First-principles data

r2SCAN meta-GGA predicts that a complex of a C substitutional on O and a Nb substitutional on Zr in monoclinic zirconium(IV) oxide (P2₁/c) (charge +3, on the O site with 3 Zr at 2.05 to 2.16 Å, atom: C with 2 O at 1.49 to 1.50 Å, 1 Nb at 2.03 Å and 2 Zr at 2.41 to 2.81 Å, part of the defect) has a C Bader charge q (ground state) of 0.15 e.
r2SCAN meta-GGA predicts that a Ga atom (bonded to 4 O; 2.70 Å from the defect) at interstitial H (charge -1; as H on metal; nearest metals Ga at 1.6 Å, Ga at 2.7 Å, Zn at 2.7 Å, Zn at 3.0 Å and Zn at 3.3 Å) in In-Ga-Zn oxide (amorphous, 1:2:1 metal atomic ratio) (remark: not checked against measurements; a learned potential made the glass; usually not the lowest form at this charge; without the cell's charged background, about 0.2 eV higher per unit of positive charge; with the core hole its sign may differ) has an initial-state Ga 1s binding energy relative to the average for gallium in the defect-free film of -0.23 eV and an initial-state ΔBE(Ga 1s) vs. the same atom without the defect of -0.02 eV.
r²SCAN+rVV10 with PBEsol's Born charges and ε∞ gives perovskite CaTiO₃ with 1 Mg and 1 W both substituting for Ti per 8 formula units (lowest-energy config. found, stress = 0, SG P1, pseudocubic a ≤ b ≤ c, single domain, 0 K, const. strain) (remark: this method missed its lab check; functionals disagree over twofold along one direction; the cell is polar, so this may be a frozen ferroelectric's response; r2SCAN+rVV10 overestimates undoped CaTiO3's permittivity) an average static permittivity ⟨εs⟩ of 167, a static dielectric constant along a of 110, a static permittivity εb of 247 and a static relative permittivity along the c axis of 145.
PBE0-D3(BJ)/SMD//B3LYP-D4 predicts that P–O bond cleavage in PO(OH)₂-OSi(OH)₃ (a cluster model of phosphosilicate glass) by HF in aqueous solution (3 additional explicit water molecules, 1 M etchant, associative mechanism) (remark: this method missed its lab check; the change with temperature is unreliable) has a log10(k_Eyring/s⁻¹) per bond at 80 °C with 1 mol/L etchant of -5.4.
TASK gives gallium substituting for hafnium near the interface of amorphous HfO₂ on amorphous InGa₃Zn₂O₈ (1.9 Å deep in the a-HfO₂ layer measured from interface 1, bonded to 6 O) (remark: one site in one model; involves a charge at which the stack's own anions bond to each other; not converged with the cell's size; the same calculation in HSE06 missed its lab check) a defect level (+1/-1) above EV of a-InGa₃Zn₂O₈ of 0.80 eV.
HSE06 hybrid DFT gives a complex of a N substitutional on O and a Zr substitutional on Hf in polar orthorhombic hafnium(IV) oxide (Pca2₁) (charge 0, spin 1/2, on the O site with 3 Hf at a mean 2.10 Å, about C1 symmetry, nucleus: Hf with 1 N at 2.10 Å and 6 O at 2.11 to 2.24 Å, 2.1 Å from the atom with the most spin) (remark: the electron may be partly the host's own) a spin density integrated over the atom's Voronoi cell of -0.002 electrons, a s-projected spin magnetization within the atom's PAW sphere of -0.001 electrons, a p-orbital spin population in the atom's PAW sphere of -0.001 electrons and a d-projected spin magnetization within the atom's PAW sphere of -0.005 electrons.
r²SCAN+rVV10 gives oxygen-deficient Hf₀.₅Zr₀.₅O₂ in the antipolar Pbca phase, with 1.56% of oxygen sites empty and no charge compensation (epitaxially strained to the (111) plane of the polar phase at -2% biaxial strain, in its own lowest-energy orientation, single Hf₁₆Zr₁₆O₆₃ SQS) (remark: not checked against measurements) an energy above the polar Pca2_1 film of -23.3 meV per formula unit.
HSE06 on r²SCAN geometries predicts that a Zn atom (bonded to 4 O at 1.95 to 2.02 Å) in amorphous Ga-Zn oxide (Ga:Zn = 5:1) (defect-free, quenched sample 6) (remark: such values missed their lab check; a learned potential made the glass) has a QCC C_Q for Zn-67 of -10.1 MHz.
r2SCAN meta-GGA gives a complex of a Zn substitutional on Ga and the Li interstitial in beta-gallium sesquioxide (lowest formation energy configuration for each q) (remark: not checked against measurements) an algebraically smallest eigenvalue of Pij, the elastic dipole tensor, in the 0 charge state (positive if the crystal expands) of 4.0 eV, an intermediate eigenvalue of the elastic dipole tensor in charge state 0 (positive for lattice expansion) of 8.0 eV and a largest eigenvalue of the defect force-dipole tensor at charge 0 (positive when the defect expands the lattice) of 15.1 eV.
rev-vdW-DF2 gives an AbC BcA-stacked parallel CdCl₂-on-SnSe₂ heterobilayer (stacking written from the bottom layer up, anion sites capitalized, lattice mismatch fully accommodated by strain) (remark: not checked against measurements) an E_VBM − E_vac (top side) of -6.099 eV and an energy of the conduction band bottom with the top-side vacuum level set to zero of -5.423 eV.
RPBE//rev-vdW-DF2 gives CHCHCHCHCHC* dissociation to CHCCHCHCHC* + H* at the (111) surface of platinum an activation energy (Ea) relative to the adsorbed reactant state of 0.62 eV.
r²SCAN+rVV10 predicts that a zero-bias MIM junction of FE Hf₀.₅Zr₀.₅O₂(001) (Pca2_1) with W(110) on both sides (8 cation planes thick, ordered alloy, bcc W strained to fit the film, abrupt single-domain model, polarization counted from cubic fluorite, with Hf in place of all the outermost cations at its top interface, at the top electrode) (remark: this method missed its lab check; includes any change in the interface's bonding) has an n-type SBH difference between polarization states (away from minus toward the electrode) of -0.49 eV and an effective charge-screening length l_eff of -0.036 Å.
rev-vdW-DF2 predicts that the band of the O-H stretch of weakly hydrogen-bonded OH bonded to two La (one mode per cell) at the reacting site before the step O-H* + HfCl4 → O-HfCl3* + HCl on hexagonal La₂O₃(0001) hydroxylated to 10.0 OH groups per nm² (simulation cell of 1.2 nm²) (remark: one of several forms of this termination) has a ⟨d⟩ of the stretching bonds of 0.972 Å.
r²SCAN+rVV10//rev-vdW-DF2 gives the dissociation of adsorbed SiHI₂ into adsorbed SiI₂ and H on the N-covered, Si-terminated Mo₃Si(110) surface (14.8 N nm⁻²) (A = 1.35 nm²) (remark: not checked against measurements; the surface itself rearranges; the layer rearranges into a lower form than its reference; the layer has a lower arrangement that the search missed; may include a further rebuilding of the surface; the products may have a lower form, or attract) a ΔE of reaction with adsorbates at infinite separation of 0.56 eV.
HSE06 on r²SCAN geometries predicts that an In atom (bonded to 6 O; 2.74 Å from the defect) at interstitial H (charge +1; as a hydroxyl; nearest metals In at 2.7 Å, In at 2.7 Å, In at 2.7 Å, In at 3.2 Å and In at 3.2 Å) in amorphous In-Ga-Zn oxide (In:Ga:Zn = 10:1:1) (remark: such values missed their lab check, which had only other elements; a learned potential made the glass; the structure isn't a minimum in HSE06) has a QCC C_Q for In-115 of 319 MHz.
r²SCAN on r²SCAN+rVV10 geometries predicts that the reaction Si-O + CH3OH → Si-OCH3 + H-O of one molecule with one Si-O bond in amorphous phosphosilicate with a 1:8 phosphorus-to-silicon atom ratio (represented by Si₃₂P₄O₇₄) (scissile bond 1.63 Å, one site picked for a low-lying TS, Si reaction center bound to 4 O, departing O bound to 1 P and 1 Si at 155° from the scissile bond) (remark: not checked against measurements; the glass is a bond-switching model) has a reactant complex energy with respect to the isolated molecule and the empty glass of -0.15 eV.
r2SCAN meta-GGA predicts that an O atom (bonded to 3 Ga at 1.86 to 2.03 Å) in amorphous Ga-Zn oxide (Ga:Zn = 1:1) (defect-free, quenched sample 8) (remark: such values missed their lab check; a learned potential made the glass; the sign means little, as η is near 1) has a nuclear quadrupole coupling constant C_Q of ¹⁷O of 5.03 MHz and an asymmetry parameter of the nuclear quadrupole interaction of 0.93.
GGA-PBEsol gives Nb solute at the CSL-matched Mo(110)‖Ti(0001) interface (Γ = 1/1.05 atoms/nm², 15:14 interface supercell, twisted by 0.4°, Ti lattice strained 1.4% and -0.6%) (remark: the same calculation in r2SCAN missed its lab check; an idealized interface, with no sites tried inside the Ti; the partner has distorted; may depend strongly on the coverage) a change in Griffith work of interfacial separation per solute atom (Rice-Wang, negative if embrittling), solute on the molybdenum fracture surface of 0.17 eV.
HSE06 hybrid DFT predicts that Cd on Ga's site next to P on N's site in wurtzite GaN (P63mc) (charge 0, spin 1/2, about Cs symmetry, nucleus: N with 4 Ga at 1.94 to 1.96 Å, 3.17 Å from the atom with the most spin, mean of 2 alike) has a ¹⁴N Fermi contact hyperfine constant of 6.30 MHz, a dipolar hyperfine coupling T of ¹⁴N (A∥ = A_iso + 2T) of 2.51 MHz, a quadrupolar coupling constant CQ for nitrogen-14 of 0.40 MHz, a nuclear quadrupole coupling asymmetry η of 0.67, a spin density integrated over the atom's Voronoi cell of 0.048 electrons and a s-projected spin magnetization within the atom's PAW sphere of 0.003 electrons.
harmonic transition-state theory on rev-vdW-DF2 gives SiHCl₃* dissociation to SiHCl₂* + Cl* on the (112) face of Si-terminated tetragonal MoSi₂ carrying 8.1 CO per nm² (A = 1.24 nm²) (remark: this method missed its lab check on clean surfaces' barriers; the surface itself rearranges; the layer rearranges into a lower form than its reference; an adsorbed state may be short-lived; the layer has a lower arrangement that the search missed; the barrier may be too high, as the path starts above the reactants' lowest state; counts from the reactant's rearranged layer; the top may be too high, as its layer is in a higher form than the reactant's; may include a further rebuilding of the surface; a lower path, on which other bonds change too, may exist; may be too fast, as any rise to the separated fragments isn't counted) a log10 of the forward rate constant in s⁻¹ at 200 °C of -5.2, a log10 of the forward rate constant in s⁻¹ at 300 °C of -2.2 and a log10 of the forward rate constant in s⁻¹ at 400 °C of -0.1.
r²SCAN+rVV10 gives the etch step NF3(g) → 2 F (each on 1 Ti) + NF (on 1 O), with the surface's Ti-O parted (NF3 breaking its N-F bond) on bare rutile TiO2(110) (1.15 nm² cell) (remark: sensitive to the slab's thickness) a Bader charge on the reacting Ti atom in the transition state of 2.38 e, a Bader charge on the reacting O atom in the transition state of -1.01 e, a Bader charge on the reacting N atom in the transition state of 0.87 e and a Bader charge on the reacting F atom in the transition state of -0.53 e.
LAK on r²SCAN geometries predicts that InAlP₂:Si (P-4m2, [Si] = 3.4×10²⁰ cm⁻³, 3.12% of In sites) (ordered-alloy model without spin-orbit coupling, periodic arrangement of neutral dopant atoms, undoped bulk r2SCAN cell dimensions) (remark: the same calculation in HSE06 missed its lab check; the sampled k-points may miss some valleys) has a Fermi energy measured from the top of the valence band of 2.406 eV, an electron conductivity effective mass of 0.471 m_0 and a ħω_p of 0.998 eV.
HISS predicts that a normal Si-Si bond with added nitrogen near the Si(001)/SiO₂ interface in model 2 (1.9 Å from interface 1 on the Si side) (remark: one site in one model; the defect moves or rebonds away from this site; the same calculation in HSE06 missed its lab check) has a thermodynamic transition level ε(+1/0) relative to the Si valence band maximum of 1.13 eV.
collision-limit rate theory on r²SCAN-D4//ωB97X-D3(BJ) predicts that the gas-phase ligand exchange SnHCl + BH3 → SnH2 + BH2Cl (remark: not checked against measurements; no saddle was found, and the real rate may be far lower; the pair may be trapped as a complex) has a log10 rate constant (upper bound, cm3 molecule-1 s-1, 100 °C, high-P limit) of -14.5, a log10 rate constant (upper bound, cm3 molecule-1 s-1, 200 °C, high-P limit) of -13.4, a log10 rate constant (upper bound, cm3 molecule-1 s-1, 300 °C, high-P limit) of -12.6 and a log10 rate constant (upper bound, cm3 molecule-1 s-1, 400 °C, high-P limit) of -12.1.